Calculated properties

## NiCo5O12 [P-1]
r²SCAN+U+rVV10 results
3d-projected electron count per Ni site in the occupied bands: 7.9
occupied Ni 3d band center relative to the valence band maximum: -3.64 eV
3d-projected electron count per Co site in the occupied bands: 6.9
occupied Co 3d band center relative to the valence band maximum: -3.55 eV
2p-projected electron count per O site in the occupied bands: 4.8
occupied O 2p band center relative to the valence band maximum: -3.04 eV

## monoclinic Ca2Fe(BO3)2 [C2/m, No. 12]
HSE results
maximum absolute local magnetic moment on Fe (atomic-sphere integration): 3.48 μ_B

## rhombohedral Ca4Zn2In [R-3m, No. 166]
r²SCAN results
nearest-neighbour Ca–Zn distance: 3.14 angstrom
nearest-neighbour Ca–In distance: 3.25 angstrom

## SrCuIn [C2/m]
r²SCAN results
unsigned quadrupole coupling constant (QCC) of Cu: 32.2 MHz
highest-frequency Cu NQR line: 16.9 MHz
electric field gradient V_zz at In: 9.72 ×10²¹ V/m²
η_Q(In): 0.81
unsigned quadrupole coupling constant (QCC) of In: 182 MHz
highest-frequency In NQR line: 28.6 MHz

## tetragonal LaPdAgSi2 [I-4m2, No. 119]
r²SCAN results
average volume per atom: 19 A^3/atom

## orthorhombic Rb2Fe2O(AsO4)2 [Pnma, No. 62]
r²SCAN+U results
density-of-states mass of conduction electrons: 4.7 m_e
effective density of states for electrons at T = 300 K: 2.6e+20 cm^-3
energy distance to the next-lowest conduction band with the same spin orientation: 0.04 eV
effective hole mass: 2.8 m_e
m_h* (DOS): 3.3 m_e
VB effective density of states at 300 K: 1.5e+20 cm^-3

## cubic PtCd4 [Im-3m, No. 229]
r²SCAN results
nearest-neighbour Pt–Cd distance: 2.70 angstrom

## cubic CaYAgIn [F-43m, No. 216]
r²SCAN results
Ca 3d partial density of states at the Fermi level per eV per Ca atom: 0.39
Y 4d partial density of states at the Fermi level per eV per Y atom: 0.83
Ag 4d partial density of states at the Fermi level per eV per Ag atom: 0.068
In 5s partial density of states at the Fermi level per eV per In atom: 0.014
In 5p partial density of states at the Fermi level per eV per In atom: 0.70

## CaYMg14 [P4/mmm]
r²SCAN results
color coordinate L*: 91
CIELAB a* (+ red, − green): 0.00
CIE 1976 b* coordinate: 2
CIELAB chroma: 2

## monoclinic C11H15NO4 [P2_1, No. 4]
r²SCAN+rVV10 results
electric field gradient V_zz at N: -2.82 ×10²¹ V/m²
η_Q(N): 0.83
unsigned quadrupole coupling constant (QCC) of N: 1.39 MHz
highest-frequency N NQR line: 1.33 MHz

## Cs2CoPt2Se4 [Fmmm]
r²SCAN+rVV10 results
heat of formation: -0.8 eV atom⁻¹

## tetragonal LaCuCl4 [I4_1/amd, No. 141]
r²SCAN + spin-orbit coupling results
spin splitting of the valence band: 0.00 meV
valence-band spin-splitting constant: 0.00 eV Å
conduction-band spin splitting Δ_c: 0.00 meV
coefficient α of the linear-in-k spin splitting in the conduction band: 0.00 eV Å

## triclinic C16H12I2N4O2 [P-1, No. 2]
r²SCAN+rVV10 results
nearest-neighbour C–I distance: 2.10 angstrom

## trigonal Na2BaMn(PO4)2 [P-3m1, No. 164]
r²SCAN+U results
crystal density: 3.97 g cm⁻³

## monoclinic AgPdAs2O7 [C2, No. 5]
r²SCAN results
crystal density: 5.56 g cm⁻³

## elpasolite K2NaScF6
r²SCAN results
E_g (r2SCAN, no SOC): 7.92 eV